Calculated properties

With HSE06, we obtain for the point defect Si<sub>Al</sub> (site 2 of 5) in Al<sub>5</sub>Ga<sub>3</sub>As<sub>8</sub> (Pm, #6) (on 1 of 10 sublattice sites) a computed widest gap in the density of states around E<sub>F</sub> of 1.618 eV and a computed ε(lowest unoccupied) − ε(highest occupied) of 0.000 eV.
With HISS, we obtain for the (100) surface of SrS3 (Aea2) (13.5 Å film) a computed band gap of 2.69 eV.
With PBEsol, we obtain for a (101)-oriented surface of AgLaF<sub>4</sub> (P4/mmm, #123) (13.2 Å thin film) an EA of 3.35 eV.
Calculations on a (100)-oriented surface of Al<sub>4</sub>InSb<sub>5</sub> (I-4m2, #119) (4.4 Å thin film) with rev-vdW-DF2 (remark: doubtful: it includes the strain energy of another functional's geometry) yield a γ<sub>surf</sub> of 0.56 J m-2.
Calculations on a (110)-oriented surface of aluminum vanadate (Cmcm, #63) (4.5 Å thin film) with HSE06 yield a computed band gap of 3.63 eV.
Calculations on a (001)-oriented surface of NiNbGe (I4/mmm, #139) (19.3 Å thin film) with PBEsol yield a density of states within about 0.2 eV of the Fermi energy of 0.689 states/eV per atom.
With r²SCAN+SOC, we obtain for the (110) surface of MgCu2In (Fm-3m) (6.6 Å film) a workfunction of 4.36 eV.
Calculations on a freestanding sheet of SbSeCl (P6<sub>3</sub>mc, #186) (3-layer slab) with evGW0@r²SCAN (remark: doubtful) yield a computed band gap of 0.94 eV.
Calculations on the point defect C<sub>P</sub> (next to 6 Ti) in Ti<sub>3</sub>HfAs<sub>2</sub>P<sub>2</sub> (P3m1, #156) (on 1 of 8 sublattice sites) with r²SCAN-L yield a density of states within about 0.4 eV of the Fermi energy of 0.427 states/eV per atom.
Calculations on GaIn<sub>2</sub>ZnPt<sub>4</sub> (Fmm2, #42) with r2SCAN yield a crystal density of 14.80 g/cm³, an average nearest-neighbor distance of 2.782 Å, a mean bond length at the Zn site for 12-fold coordination of 2.843 Å and a mean bond length at the In site for 12-fold coordination of 2.835 Å.
With r²SCAN+D4, we obtain for LiTlCl4 (C2/m) a heat of formation of -1.32 eV atom⁻¹.
Calculations on Li substituting for Mg in MgLaNi2P2 (P-3m1) (1 in 4) with r2SCAN yield a density of states within about 0.4 eV of the Fermi energy of 0.460 states/eV per atom.